{"compound": "Si diffusion at the +3.2%-strained SiO2/Si(110) interface along the O–Si⁴⁺–O path (model C, hop around site 1, ∠Si–O–Si = 123° and 144°)", "method": "hybrid DFT (HSE06)", "ΔEf referenced to the same atom in the Si crystal [eV]": 3.39, "reaction energy of the hop [eV]": -0.890, "migration energy barrier [eV]": 0.15}